When a Ge vacancy next to substitutional Sb (VGe–SbGe) in diamond-cubic germanium (space group Fd-3m) (at the measured lattice, charge 0, spin 1/2, about Cs symmetry, nucleus: Sb with 3 Ge at 2.64 to 2.66 Å, part of the defect, 3.56 Å from the atom with the most spin) is calculated with DD-PBE0 on HSE06 geometries (remark: the isotropic part lacks core polarization), the isotropic ¹²¹Sb hyperfine coupling constant is 183 MHz and the axial hyperfine parameter b of ¹²¹Sb (A∥ = A_iso + 2b) is -5.92 MHz.